Calculated properties

HSE06 on r2SCAN+rVV10 geometries gives polar orthorhombic (Pca21) HfO$_2$ with Si on 6.25% of the cation sites and Ti on 6.25% of the cation sites (stress-free, one quasi-random Hf28Si2Ti2O64 cell, uniform polarization reversal with the polar and spacer layers swapping roles) (remark: not checked against measurements; the polar phase is strongly distorted; may be too low, as this method's own top may lie elsewhere) an activation barrier for ferroelectric switching of 1.7 meV per formula unit. PBEsol ΔSCF on r2SCAN+rVV10 geometries gives a surface S atom (bonded to H and Zn, and to Al of the adsorbate; donating an H bond to S; level with the adsorbate-free surface's top heavy atom; one of 2 alike) beside the adsorbed product of the step S-H* + AlMe3 → S-AlMe2* + CH4 on zinc-blende ZnS(110) with one H$_2$S per outermost Zn, two thirds intact and one third as SH + H (coverage 0.82 per nm²) (remark: its lab check passed, but had no case like this; the surface is metastable, as it has a lower form; the product may have lower forms) a S 2p3/2 BE (vs. E$_{vac}$ of the adsorbate-free surface, one-point calibration to experiment) of 167.19 eV and a S 2p3/2 chemical shift referenced to the substrate's own S 2p3/2 line of 0.71 eV. PBEsol on r2SCAN geometries gives vacancy-mediated migration of tin in cubic platinum dialuminide (PtAl$_2$) [Fm-3m] (on Al's site, paired with a vacancy of Al, rich limits set by the pure elements or spontaneous vacancies, ignoring other compounds) (remark: the same calculation in r2SCAN missed its lab check; diffusion in real samples may be far faster) an activation energy of diffusion with equilibrium vacancies, Pt-rich of 1.99 eV and an activation energy of diffusion with equilibrium vacancies, Al-rich of 3.29 eV. ωB97X-D3(BJ) predicts that the entrance-channel complex of the gas-phase TiCl$_4$ + CH$_3$SH → Ti(CH$_3$S)Cl$_3$ + HCl protolysis (singlet) has a titanium–chlorine distance for the bond that the reaction cleaves of 2.19 angstrom, a Mayer bond order of the reaction's scissile Ti–Cl bond of 1.11, a hydrogen–sulfur distance for the bond that the reaction cleaves of 1.34 angstrom, a Mayer bond order of the reaction's scissile H–S bond of 0.95, a r_Ti–S (bond formed during the reaction) of 2.66 angstrom and a Mayer bond order (MBO) of the Ti–S bond created during the reaction of 0.48. PBE0-D3(BJ)//ωB97X-D3(BJ) gives the gas-phase dissociative ionization e⁻ + MoCl4(thf)2 → MoCl3(thf)2 + Cl⁺ + 2 e⁻ (thf: tetrahydrofuran) (remark: not checked against measurements) a thermodynamic threshold (T = 0 K) of 15.95 eV. DFT (r2SCAN) predicts that a complex of an aluminum monovacancy and substitutional lanthanum on the aluminum site in corundum (alumina) (charge -3) (remark: such values missed their lab check) has a defect-induced change in the 1s binding energy of one oxygen atom 4.5 Å from the center of the defect (initial-state model, relative to the perfect crystal) of -2.12 eV and a defect-induced change in the 1s binding energy of one oxygen atom 4.7 Å from the center of the defect (initial-state model, relative to the perfect crystal) of -1.30 eV. r2SCAN+rVV10 predicts that the reaction O-H* + O-TiI3* → (O)2TiI2* + HI (later ligand exchange; following O-H* + TiI4 → O-TiI3* + HI; the grafted Ti is bonded to one O and one OH of the surface) on amorphous SiO$_2$ with an areal OH density of 4.1 groups/nm² (1.45 nm² cell) (remark: this method missed its lab check on barriers; one patch of a glass that a learned potential made) has an E$_a$ of 0.48 eV and a reverse barrier from the adsorbed products of 0.30 eV. DD-PBE0 on HSE06 geometries predicts that substitutional technetium on the gallium site in beta-gallium oxide [C2/m] (charge +1, spin 3/2, on the Ga site with 6 O at a mean 2.00 Å, about Cs symmetry, nucleus: Ga with 6 O at 1.91 to 2.13 Å, 3.14 Å from the atom with the most spin, mean of 2 alike) has a ⁶⁹Ga nuclear quadrupole coupling eQV_zz/h of 11.7 MHz and an atomic spin population (Voronoi partitioning) of 0.006 electrons. B3LYP-D4/C-PCM gives the second intermediate in the aqueous cleavage of the Si-O bond of Si(OH)2F-OH by F⁻ with NH4⁺ (3 further explicit waters, etchant at 1 mol/L, its parts already together, associative path; at this point: adduct) (remark: a structure keeps a stray imaginary mode) a Si-O bond distance (bond to the leaving group) of 1.883 angstrom. harmonic transition-state theory on optB88-vdW//rev-vdW-DF2 predicts that the reaction Si(CH3)(OC(CH3)(CHC(CH3)(O)))* → acac* + SiCH3* on Pt(111) (acac: acetylacetonate) (remark: the same calculation in rev-vdW-DF2 missed its lab check on barriers) has a log10(k$_1$/s⁻¹), forward step, T = 200 °C of 3.9, a log10(k$_1$/s⁻¹), forward step, T = 300 °C of 5.6, a log10(k$_1$/s⁻¹), forward step, T = 400 °C of 6.8 and a common logarithm of the rate constant of the back reaction in s⁻¹ per site, at 300 °C and unit coverages of 11.2. DD-r2SCAN + one-dimensional multiphonon theory with HSE06 coupling predicts that a complex of an arsenic monovacancy and substitutional selenium on the arsenic site in ZB gallium arsenide (net spin 1 μB at charge -1 and 0 μB at charge -2, in a metastable form at charge -1) (remark: one charge is never the lowest (negative U); the same atoms are lower as another defect; it has rearranged away from the named sites; from an extrapolated curve; other routes probably dominate; such values missed their lab check badly, and real capture can be far faster) has a σ$_p$(T = 300 K) for direct multiphonon capture of a hole at a defect of charge -2 of 1.7e-21 cm². r2SCAN+rVV10//rev-vdW-DF2 predicts that the reaction SiH$_4$* → SiH$_3$* + H* on Si-terminated CoSi$_2$(111) precovered with 6.3 CH$_2$CHCH$_2$ per nm² (1.12 nm² cell) (remark: the same calculation in rev-vdW-DF2 missed its lab check on clean surfaces' barriers; the surface itself rearranges; the layer rearranges into a higher form than its reference, and a lower one may exist; the barrier may be too high, as the path starts above the reactants' lowest state; the search may have missed a lower arrangement of the layer; the barrier may be too low, as DFT didn't follow the whole path) has an activation energy of the reverse reaction from the separately adsorbed products of 2.19 eV.